Formula & Symmetry & System & Functional & Remark & Result \\
\hline
VPt2Pd6 & Fmmm & neutral V-on-Pd antisite (next to 8 Pd, 3 Pt and 1 V), 27-atom cell, from the pure elements & GGA-PBEsol & - & defect formation energy -0.91 eV \\
HfZrSbAs & #186 & substitutional Ta impurity at the Zr site (Ta_Zr), 1/8 substitution & mBEEF & - & density of states within about 0.4 eV of the Fermi level 0.296 states/eV per atom \\
Nb4Mo3Cr & #123 & - & HSE & - & density of states within about 0.2 eV of the Fermi level 0.572 states/eV per atom \\
Hf4GeSi & #97 & - & r²SCAN & - & energy of formation -0.75 eV/atom \\
Ti3Nb3C2As2 & #8 & - & r²SCAN & - & density 6.968 g/cm³; mean distance to the nearest neighbour 2.255 Å; lattice constant a 10.37 Å; lattice constant b 3.330 Å; lattice constant c 8.227 Å; β of the conventional cell 90.03 ° \\
Zr2Pt2TeS2Se5 & #6 & - & HSE & doubtful: it includes the strain energy of another functional's geometry & energy of mixing from Zr2Pt2S3Se5 and Zr2Pt2Te3Se5 in the Pm structure 74.77 meV/atom \\
PtBi2 & #164 & substitutional Sb impurity at the Bi site (Sb_Bi), doped with 8.33% antimony & SCAN & - & density of states within about 0.4 eV of the Fermi level 0.540 states/eV per atom \\
Ga2Al5Sb7 & #160 & substitutional Pb impurity at the Al site (Pb_Al) (site 3 of 5), doped with 20% lead & r²SCAN+rVV10 & doubtful: the moment doesn't fit the electron count, so bands are partly filled on this k-mesh & calculated gap between filled and empty levels 0.000 eV \\
NbWSe2Te2 & P3m1 & V substituting for Nb (next to 3 Se and 3 Te), 25% V & rev-vdW-DF2 & - & density of states within about 0.4 eV of the Fermi level 0.459 states/eV per atom; spin polarisation near the Fermi level -2.87 %; largest spin moment on one atom 0.854 μB \\
Ti2Au2C & #166 & (10-11) facet, 10.5 Å thick & DFT-LDA & - & density of states within about 0.2 eV of the Fermi level 0.566 states/eV per atom \\
Hf2RuAl3 & #166 & - & PBEsol+DMFT & - & largest lasting moment of a d shell in the paramagnet 0.096 μB; largest instantaneous moment of a d shell 1.470 μB \\
Ga3N2P & #44 & (100) facet, 5.1 Å thick & BEEF-vdW & - & ionization energy 5.59 eV \\
FeOsAl4 & Pmc21 & - & rMGGAC & - & density of states within about 0.4 eV of the Fermi level 0.433 states/eV per atom; spin polarisation near the Fermi level 4.91 %; largest spin moment on one atom 1.803 μB \\
Ta2Pt9Al & #123 & - & r²SCAN & - & lattice constant a 3.949 Å; lattice constant c 11.84 Å \\
CsHO & Pnma & (110) surface, 9.2 Å film & HISS & - & ionization energy 5.40 eV \\
Mo3Ni & Pm-3n & Co substituting for Ni, 1 in 8 & GGA-PBEsol & - & density of states within about 0.4 eV of the Fermi level 1.107 states/eV per atom \\